{"compound": "ZrRh6Si4", "space_group": "P-6m2", "method": "DFT (r2SCAN)", "Rh–Si nearest-neighbor distance [Å]": 2.36, "Zr–Rh nearest-neighbor distance [Å]": 2.99}
{"compound": "Ba2PtSi", "space_group": "P21/m, No. 11", "method": "DFT (r2SCAN)", "average Bader volume per Ba atom [Å^3]": 30.4, "average Bader volume per Pt atom [Å^3]": 35.5, "average Bader volume per Si atom [Å^3]": 28.8}
{"compound": "La2IrPd", "space_group": "Amm2, No. 38", "method": "DFT (r2SCAN)", "absorptive part of the interband relative permittivity at 3 eV": 16, "absorptive part of the interband relative permittivity at 5 eV": 7.7}
{"compound": "Ag(AsF6)F", "space_group": "Pnma, No. 62", "method": "DFT (r2SCAN)", "m_e*[100] [m₀]": 0.81, "electron effective mass along the b axis [m₀]": 4.2, "electron effective mass along [001] [m₀]": 13}
{"compound": "Tl2NpI2Br4", "space_group": "C2/m", "method": "r2SCAN+rVV10", "m_e* [m₀]": 13.00}
{"compound": "VRhSb", "space_group": "F-43m, No. 216", "method": "DFT (r2SCAN)", "Fermi-level DOS including spin-orbit effects [per eV per atom]": 0.59}
{"compound": "Y3Rh4", "space_group": "R-3, No. 148", "method": "DFT (r2SCAN)", "density of electronic states at ε_F [per eV per atom]": 0.54}
{"compound": "RaLa2Fe2O7", "space_group": "I4/mmm, No. 139", "method": "r2SCAN+U", "m_e* (∥ ab) [m₀]": 21, "electron effective mass along [001] [m₀]": 24}